With ωB97X-D3(BJ), we obtain for gaseous SO(OH)2 (name: sulfurous acid) a zero-point energy of 0.904 eV, a min. harmonic vib. freq. of 158 1/cm and an ω$_{max}$ (harmonic) of 3759 1/cm.

Calculations on gaseous Ta(NH2)⁺ (quartet, cation of: amidotantalum) with ωB97X-D3(BJ) (remark: a ground state's spin is unsure) yield a zero-point energy of 0.652 eV.

Calculations on gaseous GaH(PH3)⁻ (doublet, anion of: hydrido(phosphine)gallium) with ωB97X-D3(BJ) yield a zero-point energy of 0.802 eV, a min. harmonic vib. freq. of 161 1/cm and an ω$_{max}$ (harmonic) of 2423 1/cm.

With ωB97X-D3(BJ), we obtain for gaseous SiH(CF3)⁻ (doublet, anion of: hydrido(trifluoromethyl)silicon) a zero-point energy of 0.535 eV, a min. harmonic vib. freq. of 192 1/cm and an ω$_{max}$ (harmonic) of 1965 1/cm.

Calculations on gaseous MgH(iPr) (name: hydrido(isopropyl)magnesium) with ωB97X-D3(BJ) yield a zero-point energy of 2.650 eV.

Calculations on gaseous GeH(NH2)⁻ (doublet, anion of: amidohydridogermanium) with ωB97X-D3(BJ) yield a zero-point energy of 0.828 eV, a min. harmonic vib. freq. of 275 1/cm and an ω$_{max}$ (harmonic) of 3617 1/cm.

Calculations on gaseous c-C4F8⁻ (doublet, anion of: octafluorocyclobutane) with ωB97X-D3(BJ) yield a zero-point energy of 1.141 eV.

With ωB97X-D3(BJ), we obtain for gaseous SbS2 (name: antimony disulfide) a zero-point energy of 0.063 eV.